Calculated properties

1. W2TiMoTe8 (space group P3m1), Nb substituting for W (site 1 of 2), 1 in 6: r2SCAN+rVV10 average DOS within approximately ±0.4 eV of the Fermi level 0.324 states/eV per atom
2. Ti3CrC4 (space group R-3m), Sc substituting for Ti (site 2 of 2), 1 in 12: PBEsol (remark: doubtful: the cells may differ in a second way, such as a distortion that only some of them made, so their differences needn't come from the stated change) average DOS within approximately ±0.4 eV of the Fermi level 0.372 states/eV per atom, spin polarisation of the electronic states near the Fermi level 6.13 %, net spin magnetization integrated over the cell 0.993 μ_B, max. atomic spin moment m_s 0.316 μ_B